First-principles data

[rev-vdW-DF2//r2SCAN+rVV10] (0001) surface of β-Si3N4 terminated by NH2 (6.0 nm⁻²) and NH (6.0 nm⁻²), etch step (*N)GeF3 + HF(g) → *NH + GeF4(g) (HF breaking the last Ge-N back bond; once the site has reacted with 2 HF; Ge in place of the reacting Si atom; the site also has a dative bond to *NH; the site also has a dative bond to *NH2), 1.50 nm² surface cell (remark: not checked against measurements; other bonds change too; the by-product is still bonded; the reference surface relaxed to a lower form): energy of the adsorbed products relative to the separated reactants = -0.83 eV, desorption energy E_des of the volatile product = 1.39 eV
[ωB97M-V/SMD//B3LYP-D4] intermediate in the aqueous cleavage of the Si-O bond of SiF-O at a bridgehead of the cage Si(OSiH2O)3SiH (a cluster model of SiO2) by HF2⁻, 3 further explicit waters, etchant at 1 mol/L, associative path; at this point: adduct: WBI of the Si–O bond to the leaving group = 0.53, IAO partial charge of the central Si = 1.94 e, leaving O atom charge (IAO) = -1.01 e
[optB88-vdW//rev-vdW-DF2] the reaction IrCp(CO)2* → IrCp(CO)* + CO* on Ir(111) precovered with 5.6 CO per nm², 1.61 nm² cell (remark: the same calculation in rev-vdW-DF2 missed its lab check on clean surfaces' barriers; it binds differently on the clean surface): coverage-induced shift of the transition-state energy from its clean-surface value, both relative to the gas phase = 0.96 eV
[r2SCAN+rVV10] amorphous SiOCN with 11 at.% H (Si40O40N18C10H14 model), reaction Si-C + CH3OH → Si-OCH3 + H-C of one molecule with one Si-C bond, transition state of attack on Si (linked to 1 O, 3 C) with C leaving (linked to 2 H, 2 Si, at 105°/109°/114° to the bond), for one representative linkage of 1.84 Å (remark: the glass is a bond-switching model): imaginary frequency (rest of the glass fixed) = 1121 cm-1, distance between the attacked Si and the leaving C = 2.27 angstrom, Si(attacked)–O(molecule) distance = 1.86 angstrom, r(O_mol···H_transferred) = 1.22 angstrom, distance between the leaving-group carbon and the transferring hydrogen = 1.35 angstrom
[HSE06 hybrid DFT] rutile SnO2 in P42/mnm, Tc on Sn's site, charge +2, spin 1/2, about D2h symmetry, nucleus: Sn with 6 O at 2.04 to 2.14 Å, 3.21 Å from the atom with the most spin, mean of 2 alike (remark: the isotropic part lacks core polarization): isotropic component of the tin-119 hyperfine tensor = -590 MHz, anisotropic ¹¹⁹Sn hyperfine coupling constant b (A∥ = a + 2b) = -20.4 MHz
[ωB97M-V//ωB97X-D3(BJ)] reaction Nb(CH3)3Cl2(g) + SiH3N(CH3)2(g) → Nb(N(CH3)2)(CH3)3Cl(g) + SiH3Cl(g) (ligand exchange): Eckart tunnelling factor κ at 100 °C for the highest TS = 1, Eckart tunnelling factor κ at 200 °C for the highest TS = 1, Eckart tunnelling factor κ at 300 °C for the highest TS = 1, Eckart tunnelling factor κ at 400 °C for the highest TS = 1
[PBEsol + Landauer transport] L12 Al3Sc Σ5 (310)[001] symmetric tilt boundary with Mo replacing Al, solute concentration per unit boundary area: 1.89 nm⁻² (remark: the same calculation in r2SCAN missed its lab check on pure metals' clean boundaries; may not be converged): increase in resistance-area product over the clean boundary = -0.030 fΩ m², area-normalized resistance = 1.73 fΩ m², average electron reflection coefficient = 50.1 %, area-normalised Landauer conductance, G/A = 0.2897 ×10¹⁵ S/m²
[PBEsol ΔSCF on r2SCAN+rVV10 geometries] pristine bixbyite-type In2O3(111), Cl atom (in Cl3Si; bonded to Si; Cl-Si 2.01 Å; one of 2 alike) of reacted SiCl4 (split into Cl3Si (on O) and Cl (on In)), surface coverage 0.56 nm⁻² (remark: its lab check passed, but had no case like this; other products may be lower): binding energy Eb of the chlorine 2p3/2 level with respect to the vacuum level of the surface without adsorbates (calibrated to one measured line) = 205.65 eV
[transition-state theory on r2SCAN+rVV10] La2Si2O7 glass, one He atom, at one cell's bottleneck, in a ring of 4 La and 4 O atoms, centred 1.65 Å from the nearest atom of the undisturbed glass, closest contact He to O 2.08 Å (remark: not checked against measurements; a learned potential made the glass; bonds of the glass change; uncertain by an order of magnitude or more; a real film may be far more permeable): decadic logarithm of the gas permeability coefficient in mol·m⁻¹·s⁻¹·Pa⁻¹ for that cell at infinite dilution and 25 °C = -29.1, decadic logarithm of the gas permeability coefficient in mol·m⁻¹·s⁻¹·Pa⁻¹ for that cell at infinite dilution and 200 °C = -23.1, decadic logarithm of the gas permeability coefficient in mol·m⁻¹·s⁻¹·Pa⁻¹ for that cell at infinite dilution and 400 °C = -20.1, decadic logarithm of the gas permeability coefficient in mol·m⁻¹·s⁻¹·Pa⁻¹ for that cell at infinite dilution and 900 °C = -17.1
[transition-state theory with Eckart tunneling on ωB97M-V//ωB97X-D3(BJ)] gas-phase oxidative addition of H2 to MoI4 to form MoH2I4 (remark: this method missed its lab check on rates; in ωB97M-V at 300 °C it's limited by the product's own Gibbs energy, so only an upper bound; needs a change of spin, so may be far slower; may be far slower at low pressure; a path in another spin may be far faster; the path was sought to a higher form of the product, so it may be slower): log10 k_HPL (singlet pathway, T = 100 °C, k in cm³/molecule/s) = -29.0, log10 k_HPL (singlet pathway, T = 200 °C, k in cm³/molecule/s) = -25.4, log10 k_HPL (singlet pathway, T = 300 °C, k in cm³/molecule/s) = -23.0, log10 k_HPL (singlet pathway, T = 400 °C, k in cm³/molecule/s) = -21.3
[HSE06+D3(BJ)] O-vacancy defect close to the Al2O3 (amorphous)/SnO(001) heterointerface, 3-coordinated site (all Al) in amorphous Al2O3, 1.5 Å away from interface 2 (remark: one site in one model; a lower structure may be missing; this method missed its lab check): effective correlation energy U (negative for negative-U behavior), charge state +1 = -0.14 eV
[HSE06 hybrid DFT] O-site F dopant in amorphous InGaZnO (In/Ga/Zn = 1/3/2), O site coordinated by one Ga (1.79 Å), two Zn (1.94, 2.10 Å) and one In (2.41 Å) in the pristine host (remark: a learned potential made the glass; not checked against measurements; one site in one model): Fermi level, counted upwards from the conduction band minimum, at which the ion takes two electrons and parts into a neutral O vacancy and a distant ion (charge +1) = -0.02 eV